Q: What does DFT (r2SCAN) give for Ca2BiO4 (Fd-3m)?
A: The spacing between the uppermost valence band and the next one of like spin is 0.00 eV.

Task: estimate the r2SCAN+rVV10 result for Cs3Y2NpTe6 (C2/m).
Answer: spacing between the uppermost valence band and the next one of like spin 0.15 eV

Q: What does r2SCAN+U+rVV10 give for Fe(H3PO4)2(H2PO4)2 (P-1)?
A: The spacing between the uppermost valence band and the next one of like spin is 2.35 eV and the separation of the valence-band edges of the two spin channels is 1.46 eV.

Task: estimate the r2SCAN+rVV10 result for Cs2ReBr5F (I4mm).
Answer: spacing between the uppermost valence band and the next one of like spin 0.07 eV

Task: estimate the DFT (r2SCAN) result for YCuF6 (R-3).
Answer: spacing between the uppermost valence band and the next one of like spin 0.00 eV

Q: What does DFT (r2SCAN) give for Cu2PdF8 (P21/c)?
A: The spacing between the uppermost valence band and the next one of like spin is 0.00 eV.

Q: What does DFT (r2SCAN) give for Ba5Nb3O3F20 (P63/m)?
A: The spacing between the uppermost valence band and the next one of like spin is 0.00 eV and the separation of the valence-band edges of the two spin channels is 0.00 eV.

Q: What does r2SCAN+U give for MnSnF4 (P-1)?
A: The spacing between the uppermost valence band and the next one of like spin is 0.00 eV.

Task: estimate the DFT (r2SCAN) result for AcCuTeO6 (P312).
Answer: spacing between the uppermost valence band and the next one of like spin 0.00 eV

Task: estimate the DFT (r2SCAN) result for Nd2Cu2O5 (Pbam).
Answer: spacing between the uppermost valence band and the next one of like spin 0.00 eV

Task: estimate the r2SCAN+rVV10 result for Na3Mg2UTe6 (C2/m).
Answer: spacing between the uppermost valence band and the next one of like spin 0.07 eV

Task: estimate the r2SCAN+rVV10 result for Cs2KSnBr6 (I4/m).
Answer: spacing between the uppermost valence band and the next one of like spin 1.79 eV

Task: estimate the r2SCAN+U result for Cs2NaUOF5 (I4mm).
Answer: spacing between the uppermost valence band and the next one of like spin 0.25 eV and separation of the valence-band edges of the two spin channels 2.63 eV

Q: What does r2SCAN+rVV10 give for NaTcCl5 (C2/c)?
A: The spacing between the uppermost valence band and the next one of like spin is 0.08 eV.

Task: estimate the DFT (r2SCAN) result for ZnIrF6 (P-31c).
Answer: spacing between the uppermost valence band and the next one of like spin 0.00 eV

Task: estimate the r2SCAN+rVV10 result for RbNaReBr6 (P-31c).
Answer: spacing between the uppermost valence band and the next one of like spin 0.00 eV

Q: What does DFT (r2SCAN) give for Ag2V2O7 (Fdd2)?
A: The spacing between the uppermost valence band and the next one of like spin is 0.00 eV.

Q: What does r2SCAN+U give for BaMn2(PO4)2 (R-3)?
A: The spacing between the uppermost valence band and the next one of like spin is 0.15 eV.

Task: estimate the r2SCAN+rVV10 result for Tl5PuTe4 (C2/m).
Answer: spacing between the uppermost valence band and the next one of like spin 0.00 eV

Q: What does r2SCAN+U give for Ca2Fe(BO3)2 (C2/m)?
A: The spacing between the uppermost valence band and the next one of like spin is 1.10 eV.

Task: estimate the r2SCAN+U result for LiMn4O8 (P212121).
Answer: spacing between the uppermost valence band and the next one of like spin 0.00 eV

Task: estimate the r2SCAN+U result for Rb2CoF4 (I4/mmm).
Answer: spacing between the uppermost valence band and the next one of like spin 0.02 eV

Q: What does r2SCAN+U give for Li3Cr2TiO6 (P-1)?
A: The spacing between the uppermost valence band and the next one of like spin is 1.71 eV.

Task: estimate the r2SCAN+U result for MgFe2(PO4)2(OH)2·8H2O (P-1).
Answer: spacing between the uppermost valence band and the next one of like spin 0.01 eV